First-principles data

Formula & Case & Theory & Remark & Electronic energy of the third transition state relative to the separated reactants (Si-O breaks) [kJ/mol] & Electronic energy of the product complex relative to the separated reactants [kJ/mol] \\
\hline
SiON wet-etch step in which HF cleaves the Si-O bond of the model cluster Si(NHSiH$_{3}$)(OSiH$_{3}$)(OH)-OSiH$_{3}$ in water & 3 extra explicit H2O, [etchant] = 1 M, associative pathway & ωB97M-V/SMD//B3LYP-D4 & this method missed its lab check & -30.1 & -42.8 \\